First-principles data

Formula & Symmetry & Method & Theoretical blueshift of the absorption onset from the bandgap [eV] & Direct optical absorption onset E$_{onset}$ at 10 μm⁻¹ [eV] & Direct absorption coefficient at 589 nm [per μm] & Ideal solar cell efficiency for a 0.5 μm thick absorber with direct absorption only [%] \\
\hline
Rb$_{2}$Ac$_{2}$PaS$_{6}$ & C2/m & r2SCAN+rVV10 shifted to the HSE06 gap & 0.01 & 4.79 & 0.00 & 13.0 \\